gaseous GaH3(thf), name: trihydrido(tetrahydrofuran)gallium | CCSD(T)//ωB97X-D3(BJ) (remark: not checked against measurements) | ionization energy without geometry relaxation 9.94 eV | ionization energy (adiabatic) 8.72 eV